DFT results

TaW2S2Se4 [P3m1], at 1 GPa by DFT (LDA) -> DOS near E_F (about ±0.2 eV) 0.310 states/eV per atom
RuP (ruthenium phosphide) [Immm, orthorhombic] by DFT-PBEsol -> DOS near E_F (about ±0.2 eV) 0.462 states/eV per atom, average electron speed at the Fermi level 5.102 10⁵ m/s, Voigt–Reuss–Hill shear modulus 45.14 GPa, VRH-averaged elastic modulus E 126.9 GPa, isotropic Poisson ratio (VRH) 0.406, longitudinal sound velocity v_l (polycrystalline) 5.896 km/s
ReRu3 intermetallic [P63/mmc, hexagonal] by DFT-PBEsol (remark: doubtful) -> DOS near E_F (about ±0.2 eV) 0.682 states/eV per atom
Mg4Pt2PdIn [R-3m] by hybrid DFT (HSE06) -> DOS near E_F (about ±0.2 eV) 0.279 states/eV per atom
HfNbSe3Te [P3m1] by rVV10 -> DOS near E_F (about ±0.2 eV) 0.505 states/eV per atom, Voigt–Reuss–Hill shear modulus 23.92 GPa, VRH-averaged elastic modulus E 59.08 GPa, second-order elastic constant C11 107.6 GPa, second-order elastic constant C12 24.23 GPa, second-order elastic constant C13 12.91 GPa
Rh3ReAs4 (rhodium rhenium arsenide) [Pm, monoclinic], +2% biaxial (001) strain at constant perpendicular cell length by DFT-PBEsol -> DOS near E_F (about ±0.2 eV) 0.573 states/eV per atom, strain energy E_s 15.87 meV atom⁻¹, mean in-plane stress (negative in compression) 7.792 GPa
ordered Cd0.5Zn0.5S [P4/mmm, tetragonal] by DFT (LDA) -> DOS near E_F (about ±0.2 eV) 0.210 states/eV per atom, average electron speed at the Fermi level 3.761 10⁵ m/s
CrNi3S4 [P-43m] by DFT-PBEsol -> DOS near E_F (about ±0.2 eV) 1.060 states/eV per atom, DOS spin polarization near E_F -8.76 %, Voigt–Reuss–Hill shear modulus 10.49 GPa, VRH-averaged elastic modulus E 29.84 GPa, second-order elastic constant C11 123.1 GPa, second-order elastic constant C12 34.42 GPa
ordered Sn2.5Si1.5Pb [Imm2, orthorhombic], biaxial ε_∥ = -0.5%, (001) plane by DFT-PBEsol -> DOS near E_F (about ±0.2 eV) 0.169 states/eV per atom, strain energy E_s 0.324 meV atom⁻¹, mean in-plane stress (negative in compression) -0.308 GPa
Ru2CuNiAl4 intermetallic [P4mm, tetragonal] by mBEEF -> DOS near E_F (about ±0.2 eV) 0.378 states/eV per atom
SbSc4Te4 [C2/m, monoclinic], uniaxial [001] strain of -1% by hybrid DFT (HSE06) -> DOS near E_F (about ±0.2 eV) 0.255 states/eV per atom, strain energy E_s 0.536 meV atom⁻¹, axial stress under uniaxial loading (tensile positive) -0.637 GPa
NiAs-type CrTe [P63/mmc, hexagonal] by MS0 -> DOS near E_F (about ±0.2 eV) 0.381 states/eV per atom, average electron speed at the Fermi level 4.269 10⁵ m/s, DOS spin polarization near E_F 94.03 %, maximum spin magnetic moment on a single atom 3.887 μB [lab value: ordered moment 2.45 μB (NiAs type, for Cr)]
Pd2CuGa intermetallic [P4/mmm, tetragonal], biaxial ε_∥ = +1.6%, (001) plane by DFT-PBEsol -> DOS near E_F (about ±0.2 eV) 0.195 states/eV per atom, average electron speed at the Fermi level 6.459 10⁵ m/s, strain energy E_s 3.534 meV atom⁻¹, mean in-plane stress (negative in compression) 2.590 GPa
La4PdAg3 [Pmm2], +0.75% biaxial strain in the (001) plane by BLYP -> DOS near E_F (about ±0.2 eV) 1.036 states/eV per atom
Ir7In intermetallic [Fm-3m, cubic] by SCAN (remark: doubtful) -> DOS near E_F (about ±0.2 eV) 0.731 states/eV per atom
NiP3Si2 [Imm2, orthorhombic], uniaxial [001] strain of -1.5% by DFT (r2SCAN) -> DOS near E_F (about ±0.2 eV) 0.237 states/eV per atom, strain energy E_s 1.644 meV atom⁻¹, axial stress under uniaxial loading (tensile positive) -1.901 GPa
Cr3Ir [Pm-3n] by DFT (r2SCAN) -> DOS near E_F (about ±0.2 eV) 1.431 states/eV per atom
RhAs (rhodium arsenide) [P63/mmc, hexagonal] by LDA (VWN) -> DOS near E_F (about ±0.2 eV) 0.587 states/eV per atom, average electron speed at the Fermi level 5.891 10⁵ m/s
CoZn8 [P-62m] by DFT-PBEsol -> DOS near E_F (about ±0.2 eV) 0.415 states/eV per atom, DOS spin polarization near E_F -40.35 %, maximum spin magnetic moment on a single atom 0.377 μB
delta-AuSn [P63/mmc], -2% biaxial strain in the (0001) plane by DFT-PBEsol -> DOS near E_F (about ±0.2 eV) 0.333 states/eV per atom, average electron speed at the Fermi level 11.42 10⁵ m/s, mean in-plane stress (negative in compression) -3.331 GPa
MnNi6Hg [P-6m2] by r2SCAN-L -> DOS near E_F (about ±0.2 eV) 0.856 states/eV per atom, DOS spin polarization near E_F -54.77 %, maximum spin magnetic moment on a single atom 3.655 μB
HfNb3Si2Ge2 [Pm], +3.6% shear strain between [001] and [010] by DFT-PBEsol -> DOS near E_F (about ±0.2 eV) 0.562 states/eV per atom, strain energy E_s 8.653 meV atom⁻¹, shear stress 4.804 GPa
Ir2Ge3 (iridium germanide) [C2/c, monoclinic] by DFT-PBEsol -> DOS near E_F (about ±0.2 eV) 0.244 states/eV per atom
Bi2Sc2SeTe [P4mm, tetragonal], biaxial ε_∥ = -1%, (100) plane by HSE03 -> DOS near E_F (about ±0.2 eV) 0.109 states/eV per atom, strain energy E_s 1.576 meV atom⁻¹, mean in-plane stress (negative in compression) -0.976 GPa